DFT results

dissociation step *Mo(CO)(NO) → *Mo(NO) + *CO on the (111) facet of Mo; harmonic transition-state theory on r²SCAN+rVV10//rev-vdW-DF2 (remark: the same calculation in rev-vdW-DF2 missed its lab check on barriers); base-10 logarithm of the forward reaction rate constant in s⁻¹ at 200 °C: 6.1; base-10 logarithm of the forward reaction rate constant in s⁻¹ at 300 °C: 7.3; base-10 logarithm of the forward reaction rate constant in s⁻¹ at 400 °C: 8.1; log10 kb (s⁻¹ per site, unit coverages) at 300 °C: 9.3
CH2ICHO* + O* → CH2ICO* + OH* step on the (0001) surface of Ru; harmonic transition-state theory on RPBE//rev-vdW-DF2 (remark: only an estimate, as no saddle converged; a reactant or product has no intact minimum); 200 °C forward rate constant per site at unit coverages, log10(k/s⁻¹): 4.9; 300 °C forward rate constant per site at unit coverages, log10(k/s⁻¹): 6.5; 400 °C forward rate constant per site at unit coverages, log10(k/s⁻¹): 7.7
AlCl* dissociation to Al* and Cl* on the Rh(211) surface; harmonic transition-state theory on optB88-vdW//rev-vdW-DF2 (remark: the same calculation in rev-vdW-DF2 missed its lab check on barriers); base-10 logarithm of the forward reaction rate constant in s⁻¹ at 200 °C: 7.5; base-10 logarithm of the forward reaction rate constant in s⁻¹ at 300 °C: 8.3; base-10 logarithm of the forward reaction rate constant in s⁻¹ at 400 °C: 8.9; log10 kb (s⁻¹ per site, unit coverages) at 300 °C: 8.6; log10 of the reactive uptake coefficient per gas-surface collision at T = 300 °C: 0.0